First-principles data

- PdInSn4 (P4/mmm): r²SCAN N(E) within ~0.2 eV of E<sub>F</sub> 0.405 states/eV per atom, elastic constant C<sub>11</sub> 83.94 GPa, elastic constant C<sub>12</sub> 52.39 GPa, elastic constant C<sub>13</sub> 50.03 GPa, elastic constant C<sub>33</sub> 83.38 GPa, elastic constant C<sub>44</sub> -11.53 GPa
- Ti7Bi (I4/mmm), -1.5% biaxial strain in the (110) plane: GGA-PBEsol cell volume per atom 17.2 Å³ per atom
- GaAl2P3 (Cc), +2% uniaxial strain along [100]: HSE calculated band gap E<sub>g</sub> 2.21 eV
- Ti<sub>2</sub>AsPSe<sub>8</sub> (C2/m): rev-vdW-DF2 cell volume per atom 22.2 Å³ per atom
- MnZn (P4/mmm), ↑↑↓: DFT-LDA N(E) within ~0.4 eV of E<sub>F</sub> 1.073 states/eV per atom, spin polarization near E<sub>F</sub> -14.58 %, largest local spin magnetic moment μ<sub>spin</sub> 2.768 μB, energy relative to the solution from a ferromagnetic initial guess 114.2 meV per Mn atom; vs experimental value: Mn0.50Zn0.50 (alloy, β1, CsCl type, Pm-3m): ordered moment = 3.4 μB (for Mn, canted, total Mn moment, neutron diffraction)
- Sr<sub>2</sub>Cu<sub>2</sub>Al (R-3m): GGA-PBEsol (remark: doubtful: the cell is unstable against strain in DFT) elastic constant C<sub>11</sub> 87.01 GPa, elastic constant C<sub>12</sub> 25.68 GPa, elastic constant C<sub>13</sub> 2.32 GPa, elastic constant C<sub>33</sub> 42.85 GPa, elastic constant C<sub>44</sub> -15.45 GPa
- Ca6SnSiO2 (P4/mmm): GGA-PBEsol frequency of the lowest Γ-point optical mode (negative values denote imaginary frequencies) 54.02 cm⁻¹
- SnPtS<sub>2</sub>Se<sub>2</sub> (Pm): rev-vdW-DF2 heat of formation -0.42 eV atom⁻¹